| Compound | Space group | System | Functional | Remark | CBM effective mass [m0] |
|---|---|---|---|---|---|
| Hf₂NaO₆Sc | I-42m | under 8 GPa pressure | GLLB-SC | doubtful | 4.41 |
| ordered W₀.₅Mo₀.₅O₃ | - | atomically thin sheet | PBE | - | 0.54 |
| ordered Sc₀.₆In₀.₄N | R-3m | - | PBE | - | 0.63 |
| Na₂O₄SnSr | P-6m2 | uniaxially strained by +1.6% along [0001], zero transverse strain | PBE | - | 0.44 |
| ordered Mg₀.₂₅Zn₀.₇₅O | R3m | uniaxial strain ε = +2% along [1-100] | PBEsol | - | 0.18 |
| H₆KLuZn | P3m1 | - | optB86b-vdW | - | 0.40 |
| ordered K₀.₅Na₀.₅Cl | P-3m1 | +0.75% biaxial strain parallel to (0001) | PBE | - | 0.43 |
| t-Se | - | +0.8% biaxial strain parallel to (0001) | LDA | - | 0.07 |
| N₂SeTi₂ | Cmc2₁ | - | PBEsol | - | 0.88 |
| GaN₂Y | P3m1 | - | PBE | - | 0.19 |
| θ-Al2O3 | C2/m | - | LDA | - | 0.41 |
| As₂O₇Zn₂ | C2/m | -2% biaxial strain parallel to (010) | PBEsol | - | 0.28 |